Simulation summary

* Al at the Rh(111)/Ti(0001) coincidence interface, one solute atom per 1.00 nm², matched at 16:13 surface cells, rotated by 13.9°, Ti strained by 1.6% and 1.6%: RPBE (remark: the same calculation in r2SCAN missed its lab check; an idealized interface, with no sites tried inside the Ti; the conductor would break within itself first) change in Griffith work of interfacial separation per solute atom (Rice-Wang, negative if embrittling), solute on the rhodium fracture surface -0.21 eV